Computed values

crystal; system; theory; remark; result
wurtzite-structured Zn0.67Mg0.33O(0001) thin film with tungsten-terminated WN(0001) top and bottom electrodes shorted together; 8 cation planes thick, ordered alloy with zigzag chains of the rarer cation, NiAs-type WN strained to fit the film, single domain, at the interface that the polarization points away from; r2SCAN+rVV10; "not checked against measurements; an interface reacted"; "number of contacts per unit area between film O and electrode W atoms 25.7 per nm²; minimum d(O–W) across the interface (film O, electrode W) 2.06 Å; average length of interfacial contacts between O atoms of the film and W atoms of the electrode 2.12 Å; number of contacts per unit area between film Zn and electrode W atoms 22.0 per nm²; minimum d(Zn–W) across the interface (film Zn, electrode W) 2.79 Å; average length of interfacial contacts between Zn atoms of the film and W atoms of the electrode 3.06 Å"
a shorted capacitor of polar (Pca21) Hf0.5Zr0.5O2 (001) between W(110) electrodes; 8 cation planes thick, ordered alloy, bcc W strained to fit the film, single domain, polarization counted from cubic fluorite, with Ga in place of all the outermost cations and 1/2 O removed for each outermost cation at its top interface, polarized toward the top interface, at the interface that the polarization points toward; r2SCAN+rVV10; "not checked against measurements; an interface reacted"; "number of contacts per unit area between film O and electrode W atoms 11.4 per nm²; minimum d(O–W) across the interface (film O, electrode W) 2.00 Å; average length of interfacial contacts between O atoms of the film and W atoms of the electrode 2.09 Å; number of contacts per unit area between film Ga and electrode W atoms 21.5 per nm²; minimum d(Ga–W) across the interface (film Ga, electrode W) 2.51 Å; average length of interfacial contacts between Ga atoms of the film and W atoms of the electrode 2.89 Å"